Computed values

GGA-PBEsol predicts that a (100)-oriented surface of MnAlGe (manganese aluminum germanide) [Pnma] (12.4 Å film) (remark: doubtful) has a work function of 4.40 eV.